DFT results

1. Hf4S9SeSn (space group P3m1): HSE06+D3 computed E_gap 1.2 eV
2. AlCu2FeO4 (space group P312): MACE-MPA-0 (machine-learned potential) bulk modulus K 119 GPa